DFT results

Pt_6 adsorbed on pristine rutile TiO₂(110), most stable isomer not lying flat on the surface / r2SCAN+rVV10 (remark: depends on the slab's thickness) / min. d(Pt–Pt), intracluster: 2.52 Å / min. distance to a surface oxygen atom: 2.03 Å / cluster charge by Bader (QTAIM) partitioning: 0.36 e / cluster net spin magnetic moment from Hirshfeld analysis: 0.0 μB / adhesion energy from a single-point free-cluster reference at the supported geometry (positive if bound): 7.22 eV